Computed values

We ran r²SCAN+rVV10 on LaCuTe2 (P3m1) and found that its enthalpy of formation is -1.11 eV atom⁻¹.

We ran optB86b-vdW on BaRuP (P4/nmm) and found that its enthalpy of formation is -0.87 eV atom⁻¹.

When PbHgO2 (Pnma) is calculated with r²SCAN+rVV10, the enthalpy of formation is -0.83 eV atom⁻¹.

When WS4 (Cm) is calculated with r²SCAN+D4, the enthalpy of formation is -0.51 eV atom⁻¹.

When ZnIn2Se4 (I-4) is calculated with optB86b-vdW, the enthalpy of formation is -0.57 eV atom⁻¹.

When LuHCl2 (R3m) is calculated with r²SCAN+rVV10, the enthalpy of formation is -2.04 eV atom⁻¹.

We ran r2SCAN on NaCaPdH6 (F-43m) and found that its enthalpy of formation is -0.35 eV atom⁻¹.

We ran optB86b-vdW on Li2PdPt (P-6m2) and found that its enthalpy of formation is -0.50 eV atom⁻¹.

When Sr2PbO3 (P-3m1) is calculated with r2SCAN, the enthalpy of formation is -2.33 eV atom⁻¹.

When Lu3Ta2N5 (R-3m) is calculated with r2SCAN, the enthalpy of formation is -1.78 eV atom⁻¹.

When HoPd2Pb (Pmmn) is calculated with r2SCAN, the enthalpy of formation is -0.76 eV atom⁻¹.

We ran r2SCAN on NaMgBeF5 (C2/c) and found that its enthalpy of formation is -3.53 eV atom⁻¹.

We ran r2SCAN on LiBrO3 (P63) and found that its enthalpy of formation is -0.63 eV atom⁻¹. As measured, LiBrO3 (phase not stated) has a formation enthalpy of -356.4 kJ/mol (single crystal, 298 K).

When LaRuBr (P-3m1) is calculated with r²SCAN+rVV10, the enthalpy of formation is -1.10 eV atom⁻¹.

When BiBrF2 (Aem2) is calculated with r²SCAN+rVV10, the enthalpy of formation is -1.79 eV atom⁻¹.

When InS (Fm-3m) is calculated with r2SCAN, the enthalpy of formation is -0.54 eV atom⁻¹. Measurements on InS (Pnnm) find a formation enthalpy of -138.1 kJ/mol (298.15 K).

We ran r²SCAN+rVV10 on RbBiS2 (P21/c) and found that its enthalpy of formation is -0.86 eV atom⁻¹.

When Na2LuO2 (R-3m) is calculated with r²SCAN+rVV10, the enthalpy of formation is -2.42 eV atom⁻¹.

We ran r2SCAN on Na2BaBiH (P4/mmm) and found that its enthalpy of formation is -0.63 eV atom⁻¹.

We ran r2SCAN on Ca2Rh3Bi (R-3m) and found that its enthalpy of formation is -0.50 eV atom⁻¹.

When K2Cd2GeAs (P4mm) is calculated with r2SCAN, the enthalpy of formation is -0.33 eV atom⁻¹.

We ran r2SCAN on CoBe3Zn2 (R-3m) and found that its enthalpy of formation is -0.09 eV atom⁻¹.

When LaRuBN (P4/nmm) is calculated with r2SCAN, the enthalpy of formation is -1.01 eV atom⁻¹.

When ZnV2O6 (Amm2) is calculated with r2SCAN, the enthalpy of formation is -2.18 eV atom⁻¹.

We ran r²SCAN+rVV10 on Cs3Hg2F7 (I4/mmm) and found that its enthalpy of formation is -2.37 eV atom⁻¹.

We ran r2SCAN on Ti2Ag2In (I4/mmm) and found that its enthalpy of formation is -0.08 eV atom⁻¹.

When Cr3Mn2ZnSi9 (I4mm) is calculated with r2SCAN, the enthalpy of formation is -0.20 eV atom⁻¹.

When LiBeP (P63mc) is calculated with PBEsol, the enthalpy of formation is -0.56 eV atom⁻¹.

We ran r²SCAN+rVV10 on ScNb2Al (Fm-3m) and found that its enthalpy of formation is 0.10 eV atom⁻¹.

We ran HSE06 on Y2O2(CO3) (Cmcm) and found that its enthalpy of formation is -2.94 eV atom⁻¹.

We ran r²SCAN+rVV10 on HgInGaSe2 (P3m1) and found that its enthalpy of formation is -0.46 eV atom⁻¹.

When ZrSnS4 (P-3m1) is calculated with r²SCAN+rVV10, the enthalpy of formation is -1.16 eV atom⁻¹.